Simulation summary

Crystal	Space group	Theory	Remark	Average electron speed at the Fermi level [10⁵ m/s]
tetragonal TaNb<sub>2</sub>Al	P4/mmm	PBEsol	doubtful	3.488
tetragonal AuAgIn	I4mm	LDA	doubtful	11.38